First-principles data

r²SCAN predicts that intermetallic CaY₄Mg₅ in P4/mmm, no. 123 has an elastic tensor component C11 of 54.9 GPa, an elastic tensor component C12 of 33.3 GPa, an elastic tensor component C13 of 32.2 GPa, an elastic tensor component C33 of 53.6 GPa, an elastic tensor component C44 of 40.1 GPa and an elastic tensor component C66 of 41.8 GPa.

r²SCAN gives the titanium tantalum boride TiTaB₄ in I-4m2, no. 119 a hyperbolic bandwidth of 0.00 eV and a mean ε2 over 800–2500 nm (interband only, no Drude term) of 43.

r²SCAN predicts that Ti2Nb6Pt in C2/m has a minimum Nb–Nb interatomic distance of 2.70 Å and a dNN(Ti–Pt) of 2.72 Å.

r2SCAN+rVV10 predicts that the lithium strontium bromide Li₃Sr₂Br₇ in Cmc2₁, no. 36 has an average QTAIM atomic volume of Li of 4.2 Å³, an average QTAIM atomic volume of Sr of 19.7 Å³ and an average QTAIM atomic volume of Br of 43.2 Å³.

r²SCAN gives the scandium nickel germanide Sc₃NiGe₂ in Pnma, no. 62 a volume of 18.6 Å³ per atom.

HSE predicts that In2S3 in P21/m has a calculated smallest direct gap of 2.44 eV and a calculated band gap with SOC of 2.32 eV. Experiment gives In2S3 (I41/amd) a band gap of 2.1 eV. Experiment gives In2S3 (β, I41/amd) a smallest direct gap of 2.03 eV (300 K, optical).

r²SCAN predicts that the calcium zinc gallium germanide Ca₂Zn₃Ga₄Ge in P-4m2, no. 115 has an ε″ (interband, 3 eV) of 22 and an ε″ (interband, 5 eV) of 5.9.

HSE predicts that Ca₂Fe(BO₃)₂ in C2/m, no. 12 has a calculated electronic band gap of 3.79 eV.

r2SCAN+rVV10 gives the potassium copper tantalum sulfide K₂CuTaS₄ in Fddd, no. 70 an electric field gradient Vzz at S of 4.65 ×10²¹ V/m², an asymmetry parameter of the electric field gradient at S of 0.13, an abs(CQ) for S of 7.81 MHz and a highest pure quadrupole resonance frequency of sulfur of 3.92 MHz.

r²SCAN predicts that the niobium zinc nitride Nb₆Zn₆N in Fd-3m, no. 227 has a real part of the dielectric function at 633 nm of 1.6 and an imaginary dielectric function ε2(633 nm) of 26.

r²SCAN gives Cs2U3HfO12 in R-3m an effective mass of electrons of 20.00 m_e.

r2SCAN+U gives ZrGeMoO₆ in P4₂nm, no. 102 a band-gap shift per unit pressure of 0.8 meV/GPa, a calculated volume deformation potential of the band gap aV of -0.19 eV, a calculated direct band gap deformation potential ∂Eg,dir/∂ln V of -0.28 eV, a d(log moment)/d(log volume) of 0.24 and an inverse volume compressibility of 235 GPa.

r2SCAN+rVV10 gives Tl2UO2(TeO3)2 in P21/c an average QTAIM atomic volume of Tl of 27.5 Å³, an average QTAIM atomic volume of U of 14.6 Å³, an average QTAIM atomic volume of Te of 18.9 Å³ and an average QTAIM atomic volume of O of 15.2 Å³.

r²SCAN gives intermetallic Pd₆Au₅Bi in Immm, no. 71 a palladium 4d density of states at the Fermi energy per eV per palladium atom of 0.26, a gold 5d density of states at the Fermi energy per eV per gold atom of 0.11, a bismuth 6s density of states at the Fermi energy per eV per bismuth atom of 0.11 and a bismuth 6p density of states at the Fermi energy per eV per bismuth atom of 0.38.

r²SCAN gives LiSbSeS in Cc, no. 9 an E above hull of 33 meV atom⁻¹, a cohesive energy Ec of 3.13 eV/atom, a density of 4.26 g/cm³ and a formation energy per atom including spin-orbit coupling of -0.725 eV/atom.

r2SCAN+rVV10 shifted to the HSE06 gap gives C₅H₉N₂O₈Y in C222₁, no. 20 a RI (long-wavelength limit) of 1.59, an ε∞ of 2.52, a RI at 589 nm of 1.60, a double refraction at long wavelengths of 0.060, a Δn(589 nm) of 0.062 and an Abbe number Vd of 51.